Computed values

MgGaAlTe2Se2 (C2), at 600 K; r²SCAN+rVV10; cubic-to-harmonic force ratio in percent at classical thermal displacements 26; percent of heat-carrying phonon scattering due to four-phonon processes 15; percent of lattice heat conduction due to interband phonon tunneling 3
AsSbSr2Zn (No. 36); r²SCAN and r²SCAN+rVV10; electronic dielectric constant 9.07; ionic contribution to the dielectric constant 7.12; refractive index 3.01; linear birefringence 0.314; normal-incidence reflectivity from ε∞ 0.251; αel 25.8 Å³ per formula unit